According to DFT-HSE06, a neutral B vacancy in KBO2 (R-3c) (48-atom cell, from the pure elements) has an energy of formation of 9.14 eV.

According to DFT-HSE06, a neutral Sn antisite on the Ge site (Sn_Ge) in Nb4B2SnGe (P-6m2) (32-atom cell, chemical potentials of the pure elements) (remark: doubtful: it includes the strain energy of another functional's geometry) has an energy of formation of 0.76 eV.

According to DFT-HSE06, a neutral Ar interstitial (Ar_i) in SrPt3P (C2/m) (30-atom cell, chemical potentials of the pure elements) (remark: doubtful: it includes the strain energy of another functional's geometry) has an energy of formation of 4.94 eV.

At the DFT-HSE06 level, the neutral Ge vacancy (V_Ge) in ordered Ge0.75Si0.25 (R-3) (Si-rich limit, 64-atom supercell) (remark: doubtful: it includes the strain energy of another functional's geometry) shows an energy of formation of 1.84 eV.

At the DFT-r2SCAN level, the neutral Ge vacancy (V_Ge) (site 2 of 12) in Ge6C (R3m) (C-rich limit, 42-atom supercell) shows an energy of formation of 2.47 eV.

According to DFT-PBEsol, a neutral Cu interstitial (Cu_i) in In2Al5Sb7 (I-4m2) (28-atom cell, chemical potentials of the pure elements) has an energy of formation of 1.29 eV.

According to PET-MAD-S 1.6 (machine-learned potential), the neutral Ti vacancy (V_Ti) (site 2 of 2) in Ta2Ti3C5 (R-3m) (40-atom cell, chemical potentials of the pure elements) has an energy of formation of 7.86 eV.

At the AM05 level, the neutral Hg vacancy (V_Hg) (site 4 of 4) in MgHg4Zn3S8 (P3m1) (48-atom cell, chemical potentials of the pure elements) (remark: doubtful: it includes the strain energy of another functional's geometry) shows an energy of formation of 2.49 eV.

According to HSE06+D3(BJ), a neutral Ta antisite on the Ti site (Ta_Ti) in Ti2TaMoS8 (Imm2) (24-atom cell, chemical potentials of the pure elements) (remark: doubtful: it includes the strain energy of another functional's geometry) has an energy of formation of 0.76 eV.

According to PET-OMat-S (machine-learned potential), the neutral Hf vacancy (V_Hf) in a sheet of HfTi2Te6 (36-atom cell, chemical potentials of the pure elements) has an energy of formation of 3.88 eV.

At the DFT-r2SCAN level, a neutral O interstitial (O_i) in Ti5Al2C2N (R-3m) (40-atom cell, chemical potentials of the pure elements) shows an energy of formation of -3.88 eV.

According to r2SCAN+rVV10, a neutral Ca antisite on the Mn site (Ca_Mn) in Ca2MnWN4 (Pmn21) (32-atom cell, chemical potentials of the pure elements) (remark: doubtful: it includes the strain energy of another functional's geometry) has an energy of formation of -1.79 eV.

According to GAM, a neutral Fe vacancy (site 2 of 3) in Fe14CoPt (Pm-3m) (32-atom cell, from the pure elements) (remark: doubtful: it includes the strain energy of another functional's geometry) has an energy of formation of 2.79 eV.

According to N12, a neutral H self-interstitial (H_i) in KHBr2 (P63/mmc) (32-atom cell, chemical potentials of the pure elements) (remark: doubtful: it includes the strain energy of another functional's geometry) has an energy of formation of 1.49 eV.

According to rev-vdW-DF2, a neutral La vacancy in LaRuSn (C2/m) (36-atom cell, from the pure elements) (remark: doubtful: it includes the strain energy of another functional's geometry) has an energy of formation of 4.28 eV.

At the PET-OMat-S (machine-learned potential) level, a neutral Sn-on-Sb antisite in Cu4SnSb (F-43m) (24-atom cell, from the pure elements) shows an energy of formation of -0.21 eV.